| Crystal | Symmetry | Functional | Calculated electronic band gap Eg with SOC included [eV] |
|---|---|---|---|
| Sr2Ir5Ga4 | Fmmm | r2SCAN meta-GGA | 0.00 |
| TlMnNbTe3 | P21/m | r2SCAN+rVV10 | 0.00 |
| MnRuSb6 | C2/m | r2SCAN+rVV10 | 0.00 |
| K3ThF8 | Pm-3m | r2SCAN meta-GGA | 0.00 |
| ordered Ba0.75Sr0.25TiO3 | I4mm | HSE06 hybrid DFT | 3.32 |
| Sc5SbSe5 | C2/m | HSE06 hybrid DFT | 0.00 |
| YAuSn | P63mc | HSE06 hybrid DFT | 0.00 |
| Ir3AuBi8 | R-3 | r2SCAN+rVV10 | 0.00 |
| CaAu5Zn | I-4m2 | r2SCAN meta-GGA | 0.00 |
| CrSiTe4 | C2/m | r2SCAN+rVV10 | 0.00 |
| NaSr4Sb3O12 | P21/c | HSE06 hybrid DFT | 4.08 |
| AgTe2Se | I4mm | r2SCAN+rVV10 | 0.00 |
| Rb3ScTh2Te6 | C2/m | r2SCAN+rVV10 | 0.00 |
| In3SnBi4 | C2/m | r2SCAN+rVV10 | 0.00 |
| Zr4GaC2Sb | P-6m2 | r2SCAN meta-GGA | 0.00 |
| TiTeSe | P21/m | HSE06 hybrid DFT | 0.00 |
| La4Bi2Sb | I-42d | r2SCAN+rVV10 | 0.00 |
| Li4MgCdSn2 | P-4m2 | HSE06 hybrid DFT | 0.00 |
| HfTi2Al | P4/mmm | r2SCAN meta-GGA | 0.00 |
| Sn3SeS2 | Immm | HSE06 hybrid DFT | 0.17 |
| Au2GeTe | R-3m | HSE06 hybrid DFT | 0.00 |
| Ta6RhAu | Pm-3 | r2SCAN meta-GGA | 0.00 |
| BaMgAu2Ga2 | P-3m1 | r2SCAN meta-GGA | 0.00 |
| SrBi2 | Cmcm | r2SCAN+rVV10 | 0.00 |